First-principles data

| compound | symmetry | theory | remark | formation energy [eV per atom] | experiment |
|---|---|---|---|---|---|
| MgZn3SeSTe2 | Cm | HSE06 | - | -0.87 | - |
| BaCa2Pb | Cmcm | r²SCAN | - | -0.52 | - |
| magnesium metagermanate | P4mm | rev-vdW-DF2 | - | -2.05 | MgGeO3 (phase not stated): formation enthalpy -1208.3 kJ/mol (298 K) |
| TiPtNiCd | I-4m2 | LAK | doubtful: it includes the strain energy of another functional's geometry | -0.37 | - |